Calculations on In6Ga2PAs7 (space group Pm) with HSE yield a calculated max. energy gap near E_F of 0.568 eV and a calculated energy gap between occupied and unoccupied states of 0.568 eV.
Calculations on a sheet of Sb2SSeTe with PBE0@PBE yield a calculated max. energy gap near E_F of 1.702 eV and a calculated energy gap between occupied and unoccupied states of 1.702 eV.